Crystal & Space group & Case & Theory & Remark & Result \\
\hline
α-quartz SiO$_{2}$ & P3$_{2}$21, trigonal & niobium at the silicon position, charge 0, spin 1/2, about C2 symmetry, nucleus: Nb with 4 O at 1.89 to 1.90 Å, part of the defect and with the most spin & HSE06 hybrid DFT & - & net spin on the atom (in its Voronoi cell) 0.767 electrons; net s spin on the atom (in its PAW sphere) 0.017 electrons; net p spin on the atom (in its PAW sphere) 0.003 electrons; net d spin on the atom (in its PAW sphere) 0.711 electrons \\
amorphous InGaO_x (In/Ga = 1/2) & - & O atom (neighbours Ga at 1.81 Å (which has 4 O), Ga at 1.89 Å (6 O), In at 2.03 Å (5 O); 2.52 Å from the defect) at an O vacancy (charge 0; the missing O was bonded to 2 In and 2 Ga; nearest metals Ga at 1.8 Å, In at 1.8 Å, Ga at 2.2 Å, In at 2.8 Å and Ga at 3.5 Å) & HSE06 ΔSCF on r²SCAN geometries & not checked against measurements; a learned potential made the glass; includes a lasting rearrangement of the glass & core-level O 1s binding-energy shift (relative to its element's mean in the defect-free film) -0.21 eV \\